At the rev-vdW-DF2 level, the reaction Ni(acac)* → Ni* + acac* on Al-terminated NiAl(100) (acac: acetylacetonate) (remark: the saddle is mainly another motion than the bond's breaking) shows a stretched Ni-O bond length in the TS geometry (bond breaking) of 2.24 Å, a modulus of the imaginary harmonic frequency of the transition structure on a rigid slab of 154 cm-1, a net adsorbate charge at the transition state from Bader analysis of -3.53 e and a ΔE_ZPE‡ for the forward reaction of -0.02 eV.